DFT results

With r2SCAN, we obtain for Ir3Ni (P-6m2) a density of 19.60 g/cc, an average nearest-neighbour interatomic distance of 2.600 Å, an a-axis lattice constant of 2.707 Å, a c of 8.483 Å and an Ir-site bond length averaged over the 12 nearest neighbours of 2.682 Å.